- monoclinic MgZn3SeTe3 in Cm, point defect Te_Se^0, 32 atoms per supercell: PBEsol average nearest-neighbor outward relaxation at the defect site 0.132 angstrom, largest atomic shift in the host crystal 0.204 angstrom
- monoclinic YFe2O4 in C2/m, point defect Fe_i^0, 28-atom simulation cell, with respect to the elemental phases: mBEEF (remark: doubtful: it includes the strain energy of another functional's geometry) defect formation energy 2.4 eV